1. As₂MgO₅ (No. 14): r²SCAN net magnetic moment μ 0.0 μB/atom
2. IrZr (No. 62): r²SCAN bulk modulus K 187 GPa